First-principles data

corundum (Al2O3), substitutional As on the Al site (As_Al), charge +1, spin 1/2, about C3 symmetry, nucleus: As with 6 O at 1.93 to 2.00 Å, part of the defect and with the most spin | r2SCAN on HSE06 geometries (remark: this charge is never the stable one) | quadrupole coupling constant e²qQ/h of ⁷⁵As 5.76 MHz | spin-up minus spin-down electron count in the atom's Voronoi cell 0.286 electrons
bare Mo(110), reaction Ta(NMe2)5 → TaC8H24N4* + C2H6N* (Ta(NMe2)5 = pentakis(dimethylamido)tantalum), 1.12 nm² cell | RPBE//r2SCAN+rVV10 (remark: not checked against measurements) | reaction energy before product desorption, relative to the separated reactants, with the surface annealed 0.54 eV
adatom-reconstructed clean Si(111)-2×2, reaction Si2H6(g) → Si2H5* + H* (dissociative adsorption; Si2H5 goes to the Si rest atom and H to the Si adatom) at an adatom and the nearest rest atom (bare Si and bare Si), 1.54 nm² simulation cell | transition-state theory on RPBE//r2SCAN+rVV10 (remark: r2SCAN+rVV10 missed its lab check on barriers; a lower path may exist) | decadic logarithm of the rate per available site in 1/s, from the gas phase over the barrier, at 1 Torr and 400 °C -5.0 | decadic logarithm of the rate per available site in 1/s, from the gas phase over the barrier, at 1 Torr and 600 °C -3.3 | decadic logarithm of the rate per available site in 1/s, from the gas phase over the barrier, at 1 Torr and 800 °C -2.2 | decadic logarithm of the rate per available site in 1/s, from the gas phase over the barrier, at 1 Torr and 1000 °C -1.4
an O vacancy near the interface of amorphous HfO2 on amorphous Al2O3, 1.9 Å into the amorphous HfO2 from interface 1, total charge 0, reaction: the O vacancy + H2 → 2 H on its cations | HISS + transition-state theory with a kT/h prefactor (remark: one path at one site in one model; not checked against measurements) | log10(k_reverse [s⁻¹]) at 125 °C, incl. ZPE -5.7 | log10(k_reverse [s⁻¹]) at 400 °C, incl. ZPE 2.2
the gas-phase dissociative ionization e⁻ + MoHCl3 → MoCl3 + H⁺ + 2 e⁻ | PBE0-D3(BJ)//ωB97X-D3(BJ) (remark: not checked against measurements) | thermodynamic threshold energy at 0 K 15.95 eV
Rh in Fm-3m, tensile axis [111], superimposed isotropic tension held at 2 GPa, remaining stresses relaxed, with the hydrostatically expanded crystal as the stress and strain reference | DFT-r2SCAN (remark: run without spin, though a magnetic state lies lower at the highest stress; past the first instability in r2SCAN) | volume strain ε_V in tension at ε = 25% 17.1 %
gas-phase reaction AlH2F → AlHF + H | PBE0-D3(BJ) (remark: not checked against measurements) | heat of reaction, ΔH, at 298 K 332.8 kJ/mol | ΔS at 298 K and 1 bar 120 J/(mol K)
gas-phase reaction V(NMe2)4 + H2O → V(NMe2)3(OH) + HNMe2 | PBE0-D3(BJ) (remark: not checked against measurements) | ΔrH(298 K) -24.4 kJ/mol | reaction entropy change at 298 K, 1 bar 44 J/(mol K)
(101) surface of α-cristobalite SiO2 with 4.9 Q³ silanols/nm², band of the Si-O stretch of O bonded to Hf and Si (mixed with the motion of the slab's own bonds; one mode per cell) at the reacting site after the step O-H* + Hf(MeCp)2Me(OMe) → O-Hf(MeCp)2(OMe)* + CH4, slab model with a cell area of 1.6 nm² | DFT-PBEsol (remark: not checked against measurements; the product may have lower forms; rough, from few k-points) | IR band intensity per simulation cell (sum over both field directions parallel to the surface) 55 km/mol
amorphous phase of In-Ga-Zn-O with 2:1:2 cation stoichiometry, Ga atom (bonded to 4 O; 3.80 Å from the defect) at interstitial H (charge -1; as H on metal; nearest metals Zn at 1.6 Å, Zn at 1.7 Å, Ga at 2.8 Å, Zn at 3.3 Å and Ga at 3.3 Å) | HSE06 on r2SCAN geometries (remark: such values missed their lab check; a learned potential made the glass; usually not the lowest form at this charge) | ⁷¹Ga quadrupolar coupling constant C_Q -23.6 MHz
PH2 surface species on NiSi(010) with Ni and Si in the outermost layer (axis lengths b < a < c) | rev-vdW-DF2 | adsorbate net charge from Bader charge analysis -0.35 e | work function shift on adsorption at 1 adsorbate per 1.16 nm² -0.31 eV | highest harmonic wavenumber of the adsorbate 2294 cm⁻¹
ZB AlN containing 25% antimony (cation basis), fully relaxed Al36Sb12N48 supercell, one special quasi-random structure | r2SCAN+rVV10 | effective coordination number of aluminum 3.9 | mean bond distance of Al to its bonded neighbours 1.909 Å | effective coordination number of antimony 3.3 | mean bond distance of Sb to its bonded neighbours 2.153 Å | effective coordination number of nitrogen 3.5 | mean bond distance of N to its bonded neighbours 1.932 Å
reaction Ni(EtCp)* → Ni(cyclo[C(CHCH3)CHCHCHCH])* + H* on Al/Ni-terminated NiAl(110) | optB88-vdW//rev-vdW-DF2 (remark: this method puts whole depositions too far uphill) | ΔE_rxn (species adsorbed separately) 0.64 eV
TiN in Fm-3m, step B, running along a close-packed row and exposing a triangular microfacet, on the nitrogen-terminated (111) surface, unreconstructed single-layer step, vicinal (221) surface, terrace width 8.6 Å, second most stable edge termination in PBEsol at mid-range chemical potentials, lowest-coordinated atom N (CN 2), 0.33 excess N atoms per period relative to bulk and terraces | LDA on rescaled PBEsol geometries (remark: such dipoles came out smaller than the few measured ones) | dipole moment per step-edge period μ_step (positive for a work function decrease) -0.163 D
breakdown of surface-bound COOH to adsorbed CO and OH fragments on (010)-oriented ScSi (Sc/Si surface termination, unit cell edges c < a < b) | RPBE//rev-vdW-DF2 (remark: the program warned about an electronic state; the saddle is mainly another motion than the bond's breaking) | energy barrier for the surface reaction from the adsorbed initial state 0.35 eV
Cs adatom on a free-standing 1H-WS2 monolayer with a V_S2 column vacancy (top and bottom S of the same column missing), at the first-order saddle point of the penetration path | r2SCAN+rVV10 | normal distance to the central plane of the 2D layer 0.00 Å | Cs Bader charge 0.36 e | Hirshfeld spin population of Cs, N↑ − N↓ 0.11 Bohr magnetons | total spin magnetic moment 1 Bohr magnetons | nearest-neighbour Cs–W distance 2.51 Å | nearest-neighbour Cs–S distance 3.35 Å
gas-phase reaction BH2(OH) → BH2 + OH | a collision-limit estimate on PBE0-D3(BJ) (remark: not checked against measurements) | log₁₀ of the upper-bound high-pressure-limit rate coefficient in s⁻¹ at 200 °C -50.6 | log₁₀ of the upper-bound high-pressure-limit rate coefficient in s⁻¹ at 300 °C -38.6 | log₁₀ of the upper-bound high-pressure-limit rate coefficient in s⁻¹ at 400 °C -30.2
reaction WO(Cp)* → W(Cp)* + O* on W(110) | RPBE//rev-vdW-DF2 (remark: the barrier may be too low, as DFT didn't follow the whole path) | energy barrier for the surface reaction from the adsorbed initial state 0.79 eV
FSG (SiOF) with 7 at.% F (modeled as Si36F8O68), reaction Si-F + HF → Si-F + HF of one molecule with one Si-F bond, at one 1.58 Å bond picked for a low transition state, with the attacked Si bonded to F at 1.58, O at 1.60, O at 1.61 and O at 1.61 Å, and the leaving F to Si at 1.58 Å, the 1st of 2 such | PBE0-D3(BJ) on r2SCAN+rVV10 geometries (remark: the glass is a bond-switching model) | theoretical Γ-point band gap of the cell before the molecule is introduced 8.47 eV | theoretical Γ–Γ gap of the periodic cell at the reactant-complex geometry 8.47 eV | theoretical zone-centre energy gap of the cell at the reaction's saddle point 8.44 eV | theoretical band gap E_g of the simulation cell (Γ point, product) 8.47 eV
gaseous SiCl3(OSiMe3)⁺, doublet, cation of: trichloro(trimethylsiloxy)silane | ωB97X-D3(BJ) | zero-point energy 3.267 eV
clean Ir(111), surface Ir atom (bonded to 9 Ir, and to N of the adsorbate; 0.1 Å above the adsorbate-free surface's top heavy atom; one of 2 alike) beside the adsorbed product of the step N2H4 → NH2* + NH2* (N2H4 dissociates at its N-N bond), 0.98 nm⁻² coverage | r2SCAN ΔSCF on r2SCAN+rVV10 geometries (remark: the product may have lower forms) | Ir 4f7/2 BE (vs. E_F, one-point calibration to experiment) 60.78 eV | binding energy offset of the iridium 4f7/2 photoemission peak from the substrate's own peak -0.03 eV | ΔBE_initial(Ir 4f7/2) vs. substrate peak -0.11 eV | final-state component of the Ir 4f7/2 CLS (referenced to the substrate line) 0.08 eV
gaseous Fe(C2H4)(CO)4⁺, doublet, cation of: tetracarbonyl(ethylene)iron | ωB97X-D3(BJ) | lowest spin population on any one carbonyl ligand from Hirshfeld analysis 0.01 | max. Hirshfeld spin population per carbonyl ligand 0.03
rutile-structured TiO2, (001) layer strained 50% of the way to a lattice match with IrO2, symmetry P42/mnm, ideal rutile parent-cell axes, a ≤ b | PBEsol on r2SCAN+rVV10 geometries (remark: not checked against measurements) | site-averaged aa component of the Ti Born effective charge tensor 6.43 e | average Born effective charge of Ti along the b axis 6.43 e | mean Born effective charge Z*_cc of Ti 7.58 e | site-averaged aa component of the O Born effective charge tensor -3.21 e | average Born effective charge of O along the b axis -3.21 e | mean Born effective charge Z*_cc of O -3.79 e
ZrO2 (polar orthorhombic, No. 29) doped with Ba and Nb on 3.12% and 6.25% of the cation sites respectively, fully relaxed Zr29Nb2BaO64 supercell, one special quasi-random structure | DFT-PBEsol (remark: not checked against measurements) | mean optical dielectric constant 5.62
amorphous In-Ga oxide (In:Ga = 3:1), In atom (neighbours O at 2.04, 2.09, 2.13, 2.19 and 2.37 Å; nearest metal In at 3.24 Å; 2.88 Å from the defect) at interstitial H (charge +1; as a hydroxyl; nearest metals In at 2.5 Å, In at 2.7 Å, In at 2.7 Å, In at 2.9 Å and In at 3.2 Å) | DFT-r2SCAN (remark: such values missed their lab check, which had only other elements; a learned potential made the glass) | ¹¹⁵In nuclear quadrupole coupling constant (C_Q) -104 MHz | asymmetry η_Q of the quadrupole coupling tensor 0.69
cleavage of adsorbed CH3CC into CH3C* and C* at the CsCl-type RuSi(110) surface terminated by Ru and Si atoms | RPBE//rev-vdW-DF2 (remark: a much lower path may exist) | energy barrier for the surface reaction from the adsorbed initial state 1.84 eV
tetragonal (P42/nmc) HfO2 with Ca on 9.38% of the cation sites and compensating vacancies on 4.69% of the O sites, stress-free, one quasi-random Hf29Ca3O61 cell | HSE06 on r2SCAN+rVV10 geometries (remark: the same calculation in r2SCAN+rVV10 missed its lab check; the polar phase is strongly distorted; a more distorted form of the stress-free polar phase is lower; the tetragonal cell is distorted, and is tetragonal only on average; nearer to cubic than to tetragonal) | relative energy with respect to the ferroelectric Pca2_1 phase -51.5 meV per formula unit
zinc-blende SiGe in F-43m, Co on Si's site, an ordered alloy, net spin 1 μB at charge 0 and 2 μB at charge -1 | DFT-HSE06 (remark: may be a broken-symmetry spin state) | (0/-1) charge transition level above the VBM 0.32 eV | (0/-1) charge transition level below the CBM 0.77 eV
Si-O bond-breaking step in the wet etch of Si(OSiH3)2(CH3)-OSiH3 (cluster model of an organosilicate low-k dielectric) by aqueous HF2⁻ with NH4⁺, with 3 extra water molecules treated explicitly, 1 mol L⁻¹ preassembled etchant, via an associative pathway | ωB97M-V/C-PCM//B3LYP-D4 (remark: this method missed its lab check) | ΔG_RC relative to isolated reactants (T = 25 °C) 42.3 kJ/mol | ΔG(separated reactants → intermediate adduct) at 25 °C 73.1 kJ/mol | Gibbs free energy of the product complex relative to the separated reactants at 25 °C 47.6 kJ/mol
2H-MoS2 in P6_3/mmc, vacancy–N complex (V_S–N_S), 2H phase, experimental lattice constants, charge state +1, C_3v symmetry | DFT-HSE06 (remark: the structure may be metastable in r2SCAN) | ⟨d(N–Mo)⟩ over 3 Mo neighbors of the defect N 1.923 Å
dissociative ionization of gas-phase AlF3 by electron impact to give AlF2⁺ + F + 2e⁻ | ωB97M-V//ωB97X-D3(BJ) (remark: not checked against measurements) | thermodynamic threshold energy at 0 K 15.22 eV
In-Ga-O in the amorphous phase (In:Ga at. ratio 1:2), O atom (neighbours Ga at 1.83 Å (which has 4 O), In at 2.08 Å (5 O), In at 2.08 Å (4 O); 2.09 Å from the defect) at an O vacancy holding one H (charge +1; as H on metal; the missing O was bonded to 4 In; nearest metals In at 2.1 Å, In at 2.2 Å, In at 2.3 Å, Ga at 3.3 Å and In at 3.6 Å) | r2SCAN ΔSCF (remark: not checked against measurements; a learned potential made the glass; without the cell's charged background, about 0.2 eV higher per unit of positive charge) | O 1s chemical shift in binding energy, referenced to the average of all O sites in the defect-free film -0.09 eV